DFT results

r2SCAN predicts that V_O with added N near the a-Al₂O₃/a-InGa₃Zn₂O₈ interface (4.9 Å into the amorphous InGa3Zn2O8 from interface 1) (remark: one site in one model; a lower structure may be missing; the defect moves or rebonds away from this site; a nearby site is lower; a lower state of another sort isn't counted; includes a wider rearrangement of the stack; its depth differs with its charge; not checked against measurements) has a binding energy of N relative to a free N atom (positive if bound), Fermi level at the VBM of amorphous InGa₃Zn₂O₈ of 3.34 eV.
HSE06 predicts that V_O with added N near the a-Hf₀.₅Zr₀.₅O₂/a-SiO₂ interface (1.2 Å into the amorphous Hf0.5Zr0.5O2 from interface 1) (remark: one site in one model; the defect moves or rebonds away from this site; includes a wider rearrangement of the stack; not checked against measurements) has a binding energy of N relative to a free N atom (positive if bound), charge state +1 before and after binding of 4.03 eV.